formula	symmetry	system	functional	remark	result
tetragonal Li2MgF4	P4_122	(110)-oriented surface	r2SCAN+rVV10	-	ionization energy 8.31 eV
CsYHgSe3	Cmcm	-	HSEsol, of the electrons alone, at long wavelengths	-	birefringence δ 0.399; n 2.337
orthorhombic MnFeP2	Pmc2_1	-	r²SCAN	-	bandwidth of hyperbolic dispersion 0.00 eV; C* (CIE L*C*h) 5; L* 75; a* (CIE 1976 L*a*b*) -1; b* (yellowness/blueness) 4; lowest plasma energy ħω_p over all polarisations 1.57 eV
monoclinic CdZn2Se3	Cc	-	r2SCAN+rVV10	-	computed electronic band gap 1.51 eV
rhombohedral CdGaSbS	R3m	-	DD-RSH-CAM with spin-orbit coupling	-	computed electronic band gap 0.80 eV
AgBSe2	I-42d	-	r²SCAN	-	formation energy per atom -0.13 eV per atom
hexagonal Sr2Sn3O8	P6_3mc	-	HSE	-	computed electronic band gap 3.65 eV
orthorhombic InAl2N3	Cmc2_1	-	Boltzmann equation in the hybrid HSE06	-	wave-like tunneling fraction of κL at 300 K from the Boltzmann transport equation with HSE06 0.29 %; anisotropy factor κ_lat(max)/κ_lat(min) at T = 300 K from the BTE with the HSE06 hybrid functional 1.04; lowest directional lattice thermal conductivity at 300 K from the Boltzmann transport equation with HSE06 65.69 W m⁻¹ K⁻¹; mode-averaged phonon linewidth normalized by frequency at 300 K with the HSE06 hybrid functional 0.4 %; HSE06-BTE ⟨κl⟩ at 300 K 67.41 W m⁻¹ K⁻¹
cubic Cu4TiTe4	P-43m	(211)-oriented surface	r²SCAN	may be polar	E_surf 0.42 J/m^2
hexagonal Zr2GaN	P6_3/mmc	-	r²SCAN	-	ρ(300 K) for 8 nm × 8 nm wire (r2SCAN, SOC-corrected where applicable) 44.5 μΩ·cm; Drude relaxation time at 300 K (r2SCAN, with any spin-orbit correction) 10.2 fs; phonon contribution to the electrical resistivity at 77 K (Ziman formula) 4.54 μΩ·cm; r²SCAN intraband plasma frequency with spin-orbit coupling correction, if any 4.04 eV; relative increase in electron-phonon resistivity with temperature at 300 K in r²SCAN (spin-orbit correction included, if any) 0.378 % per K; r2SCAN electrical resistivity anisotropy ratio (max/min, including any SOC correction) 1.18
Ge3WO6	C2/c	-	HSE	-	computed smallest direct band-gap energy Eg,dir 3.42 eV
orthorhombic Cs2P2S6	Immm	-	r2SCAN+rVV10	-	B0 12 GPa
orthorhombic TlHClF	Ima2	(110)-oriented surface	r2SCAN+rVV10	-	E_surf 0.23 J/m^2
orthorhombic Y4Ga2O	Cmce	(110)-oriented surface	r²SCAN	-	work function φ 3.80 eV
orthorhombic LaY2Ge4	Immm	-	GGA-PBEsol	-	square-wire resistivity ρ (w = 8 nm, T = 300 K) 43.8 μΩ·cm
cubic ordered Ba0.5Sr0.5PbO3	Fm-3m	(110)-oriented surface	r²SCAN	-	ionization energy 6.24 eV
triclinic Zr3SnO8	P-1	-	HSE	-	computed electronic band gap 4.89 eV
monoclinic Y2ZrO5	P2_1/c	temperature: 300	r²SCAN	-	lattice thermal conductivity κL in the c direction at 300 K from the phonon BTE with the r2SCAN functional 1.56 W m⁻¹ K⁻¹
double perovskite Cs2NaInCl6	-	-	r²SCAN	-	ε∞ (r2SCAN) 2.76
tetragonal NaCeMo2O8	I-4	-	r2SCAN+U	-	computed electronic band gap 0.70 eV
rhombohedral La2Pd3Si	R-3m	(11-23)-oriented surface	r²SCAN	-	work function φ 2.95 eV
tetragonal FeGa2Se4	P-42m	-	r²SCAN	-	crystallographic density Dx 5.00 g/cm^3; energy relative to the most stable decomposition products 3 meV/atom; cohesive energy 3.54 eV per atom
tetragonal Cs3Ni2F7	I4/mmm	-	r2SCAN+U	-	maximum local magnetic moment 1.74 μ_B; μ0M 0.00 T; energy by which FM order is favored over the best competing order -42 meV per magnetic atom
cubic Nd3Cu3Sb4	I-43d	-	HSEsol	4f levels left out	computed smallest direct band-gap energy Eg,dir 0.55 eV
tetragonal La5IrS4	I4/mmm	(001)-oriented surface	r²SCAN	-	E_surf 0.56 J/m^2
tetragonal Mg4Pt2GaGe	P-4m2	-	r2SCAN, from the optical spectrum	-	conduction-electron plasma energy 4.05 eV
MgMo2O4	Fd-3m	-	HSE06 with spin-orbit coupling where it matters, over all directions	without spin-orbit coupling	CBM effective mass 3.77 m₀
tetragonal Ac2AuO2	I4/mmm	-	r²SCAN	-	computed electronic band gap 0.00 eV
tetragonal Sr5Ni2Bi	I4/mcm	-	the bands' velocities (r2SCAN, with PBEsol's spin-orbit correction)	-	unscreened plasma frequency ωp from the r²SCAN functional 1.65 eV
orthorhombic MgGa2SnN4	Pmn2_1	-	r²SCAN	-	cell volume per atom 12.6 Å³/atom
rhombohedral ScAlCO	R-3m	temperature: 300, carriers: holes, doping: 19	r²SCAN	-	computed band gap of the band structure used 0.62 eV
Mg30ZnSnO32	P4/mmm	temperature: 300, mass of: Zn, mass: 24.3	Boltzmann equation in r2SCAN+U, with Zn's mass set to 24.3	-	four-phonon scattering fraction for heat-carrying phonons at 300 K (BTE, r2SCAN+U, one element's mass changed) 4.3 %; κ-weighted median phonon MFP at 300 K with mass substitution on one element (Boltzmann transport, r2SCAN with Hubbard U) 65.0 nm; κL along a at 300 K (r2SCAN+U BTE, one element's mass changed) 10.07 W m⁻¹ K⁻¹; b-axis lattice thermal conductivity κl at T = 300 K from Boltzmann transport theory in r2SCAN+U, with one element assigned a different mass 10.07 W m⁻¹ K⁻¹; phonon thermal conductivity in the c direction at 300 K from the BTE with r2SCAN+U force constants and an artificial mass for one element 10.88 W m⁻¹ K⁻¹